Simulation summary

r2SCAN with HSE06 band edges gives Ba on Sc's site in Ba3Sc4O9 (R-3m) (site 6c at 0 0 0.16) (remark: further charges may be stable) an acceptor ionization energy (0/-) of 1.37 eV and a (0/-) level's depth below the conduction band minimum of 3.58 eV. DFT-r2SCAN predicts that the (110) surface of Cu3Au-type Sc$_3$In (top layer a half-occupied layer of ScIn, then 2 Sc) has a surface energy γ of 1.43 J m⁻². r2SCAN+rVV10 gives Mn$_2$TaTe$_3$ (P2$_1$/m, monoclinic) an exfoliation energy per unit area of 21.2 meV/Å^2, an energy of exfoliation of 78 meV per atom, a N(E$_F$) of the monolayer of 0.21 per eV per atom, a monolayer band overlap of 0.05 eV and a monolayer work function of 4.38 eV. DFT-HSE06 gives Mg incorporated on the Zn sublattice next to a vacant Zn site in zincite (zinc(II) oxide) a (+/0) level relative to the valence band maximum of 0.34 eV, a donor ionization energy (+/0) of 2.19 eV, an acceptor ionization energy (0/-) of 0.73 eV, a (0/-) level's depth below the conduction band minimum of 1.80 eV, a (-/2-) level relative to the valence band maximum of 1.09 eV and a (-/2-) level's depth below the conduction band minimum of 1.44 eV. DFT-r2SCAN gives a random alloy of LaIn0.5Sc0.5O3 (Pnma) a mean first-shell distance R for In–O pairs of 2.16 Å and a mean first-shell distance R for Sc–O pairs of 2.11 Å. r2SCAN+rVV10 with HSE06 band edges predicts that C$_{16}$H$_{15}$NO$_3$S$_2$ (P-1, triclinic) has a p-type doping limit above the VBM of -0.02 eV and an n-type doping limit (E$_{CBM}$ − E$_F$) of 1.71 eV. r2SCAN+rVV10 predicts that the (11-1) surface of copper hydroxide fluoride (P2$_1$/c, monoclinic) (top layer F, then Cu) has a lowest empty surface level below the bottom of the conduction band of 0.19 eV and a direction-averaged surface stress (tensile positive) of -0.1 N/m. r2SCAN+rVV10 predicts that the (010) surface of Ca5Al2Bi6 (Pbam) (ending in Ca over Bi) has a vacuum work function of 2.50 eV.